DFT results

## SnPdLuLi in #216
GGA-PBEsol results
remark: doubtful
ε_∞ (isotropic average): 21.30
static refractive index n(0) averaged over directions: 4.615

## PbSn4GeS2Te4 in #8
SOGGA results
ΔH_mix relative to Sn2GeSTe2 (P3m1) and Sn2PbSTe2 (P3m1): 1.956 meV per atom